Task: estimate the r2SCAN+rVV10 result for Cd_Cu (site 1 of 3) in Ag₅Cu₃ (P4mm) (1 out of 12).
Answer: electronic DOS in a window of about ±0.4 eV centered on the Fermi energy 0.276 states/eV per atom

Task: estimate the HSE result for Nb_Zr in HfZrAl₄ (F4̄3m) (1 out of 4).
Answer: electronic DOS in a window of about ±0.4 eV centered on the Fermi energy 0.307 states/eV per atom

Q: What does optB86b-vdW give for Nb substituting for Cr in TaCr2 (Fd-3m) (1 in 16)?
A: The electronic DOS in a window of about ±0.4 eV centered on the Fermi energy is 1.009 states/eV per atom.

Q: What does r2SCAN+D3(BJ) give for neutral Se_Te (site 4 of 5) in InSb₃SeTe₅ (R3m) (cell size N_atoms = 40)?
A: The electronic DOS in a window of about ±0.4 eV centered on the Fermi energy is 0.117 states/eV per atom.

Task: estimate the HSE result for neutral V_Sb in Sc₂Ti₂BiSb (I4mm) (cell size N_atoms = 30).
Answer: electronic DOS in a window of about ±0.4 eV centered on the Fermi energy 0.865 states/eV per atom

Task: estimate the GGA-PBEsol result for Sn_Hf in HfTa₂N (P4/nmm) (1 out of 8).
Answer: electronic DOS in a window of about ±0.4 eV centered on the Fermi energy 0.686 states/eV per atom

Q: What does r²SCAN give for Sc7BiTe2Se2 (P1) (far pair)?
A: The electronic DOS in a window of about ±0.4 eV centered on the Fermi energy is 0.807 states/eV per atom.

Q: What does r2SCAN+rVV10 give for Mo₃VTe₈ (Imm2)?
A: The electronic DOS in a window of about ±0.4 eV centered on the Fermi energy is 0.323 states/eV per atom, the spin polarisation of the electronic states near the Fermi level is -12.60 % and the largest atomic spin magnetic moment is 1.337 μ_B.

Task: estimate the WC result for CoPd3Si4 (Pm).
Answer: electronic DOS in a window of about ±0.4 eV centered on the Fermi energy 0.284 states/eV per atom

Q: What does HISS give for Pd_Ni in PtNiCu₂ (I4/mmm) (1 out of 8)?
A: The electronic DOS in a window of about ±0.4 eV centered on the Fermi energy is 0.234 states/eV per atom, the spin polarisation of the electronic states near the Fermi level is -6.08 %, the total spin moment m_s of the cell is 7.203 μ_B and the largest atomic spin magnetic moment is 0.979 μ_B.

Q: What does GGA-PBEsol give for neutral V_Pd (site 2 of 4) in Pd₉Cu₂Bi (P4/mmm) (cell size N_atoms = 24)?
A: The electronic DOS in a window of about ±0.4 eV centered on the Fermi energy is 0.822 states/eV per atom.

Q: What does r2SCAN+SOC give for Pd substituting for Ag in Y4AgIn (P4/mmm) (1 in 4)?
A: The electronic DOS in a window of about ±0.4 eV centered on the Fermi energy is 1.119 states/eV per atom.